Calculated properties

[MS0] potassium metatantalate (KTaO₃) (space group R3̄, rhombohedral), (101̄1) face, 13.6 Å thick (remark: doubtful: it includes the strain energy of another functional's geometry): surface energy = 0.5 J/m2
[hybrid DFT (HSE06)] (010)-oriented Ca₂CdSb₂ surface (space group Pnma, orthorhombic), 4.6 Å thick (remark: doubtful: it includes the strain energy of another functional's geometry): surface energy = 0.7 J/m2
[DFT-PBEsol] (001)-oriented low-temperature orthorhombic sodium cyanide surface (space group Pmmn, orthorhombic), 14.6 Å thick: surface energy = 0.5 J/m2
[PET-OMat-S (machine-learned potential)] (010)-oriented RhCu₅ surface (space group C2/m, monoclinic), 3.6 Å thick: surface energy = 1.7 J/m2
[hybrid DFT (HSE06)] (010)-oriented Be₂Zn₃SSe₄ surface (space group Cm, monoclinic), 7.6 Å thick: surface energy = 0.4 J/m2
[DFT (LDA)] (112̄0)-oriented SrAgP surface (space group P6₃/mmc, hexagonal), 4.4 Å thick (remark: doubtful: it includes the strain energy of another functional's geometry): surface energy = 1.1 J/m2
[HISS] Cu2SiSe3 (space group Imm2), (010) surface, 11.5 Å film (remark: doubtful: it includes the strain energy of another functional's geometry): surface energy = 0.2 J/m2
[r2SCAN+D4] (100)-oriented MgCd₂Hg₂S₅ surface (space group I4̄m2, tetragonal), 4.1 Å thick: surface energy = 0.4 J/m2
[DFT-PBEsol] (101)-oriented CaV₂Ga₄ surface (space group I4/mmm, tetragonal), 4.0 Å thick: surface energy = 1.5 J/m2
[MACE-MPA-0 (machine-learned potential)] (101̄0)-oriented Pd₂NiSb₆ surface (space group P3̄1m, trigonal), 17.2 Å thick: surface energy = 0.6 J/m2
[PET-OMat-S (machine-learned potential)] (0001)-oriented Sc₄IrCo₂ surface (space group R3̄m, rhombohedral), 14.2 Å thick: surface energy = 0.9 J/m2
[DFT (r2SCAN)] (101̄0)-oriented Hf₂NiAsP surface (space group P6₃/mmc, hexagonal), 6.5 Å thick: surface energy = 1.9 J/m2
[DFT (r2SCAN)] (110)-oriented MgCuP surface (space group F4̄3m, cubic), 8.2 Å thick: surface energy = 0.8 J/m2
[HSE12] YPd7Si2 (space group I4/mmm), (100) surface, 6.0 Å film (remark: doubtful: it includes the strain energy of another functional's geometry): surface energy = 1.5 J/m2
[MACE-MPA-0 (machine-learned potential)] BaAg2BiAs (space group P4/nmm), (100) surface, 7.0 Å film: surface energy = 0.5 J/m2
[DFT (r2SCAN)] (100)-oriented MgNiSn₂ surface (space group Cmmm, orthorhombic), 6.9 Å thick: surface energy = 0.8 J/m2
[hybrid DFT (HSE06)] (010)-oriented La₂YRhPd₂Sn₃ surface (space group Amm2, orthorhombic), 13.1 Å thick (remark: doubtful: it includes the strain energy of another functional's geometry): surface energy = 1.1 J/m2
[r2SCAN+rVV10] (112̄0)-oriented CsMnBiCl₆ surface (space group P312, trigonal), 3.4 Å thick (remark: doubtful: it includes the strain energy of another functional's geometry): surface energy = 0.2 J/m2
[DFT-PBEsol] nickel monosilicide (NiSi) (space group Pmmn, orthorhombic), (100) face, 7.4 Å thick: surface energy = 1.8 J/m2
[optB88-vdW] (010)-oriented Si₃CSn₂ surface (space group Cm, monoclinic), 3.8 Å thick (remark: doubtful: it includes the strain energy of another functional's geometry): surface energy = 0.8 J/m2
[DFT (r2SCAN)] UPAs (space group P4/nmm), (100) surface, 9.5 Å film (remark: doubtful: it includes the strain energy of another functional's geometry): surface energy = 1.3 J/m2
[PET-OMAD-S (machine-learned potential)] (010)-oriented KNaC₂ surface (space group Pnma, orthorhombic), 13.6 Å thick: surface energy = 0.4 J/m2
[hybrid DFT (HSE06)] anhydrous magnesium sulfate (MgSO₄) (space group I4₁/amd, tetragonal), (110) face, 9.3 Å thick: surface energy = 0.4 J/m2
[PET-MAD-S 1.6 (machine-learned potential)] Pb3SnS4 (space group R-3m), (10-10) surface, 6.0 Å film: surface energy = 0.4 J/m2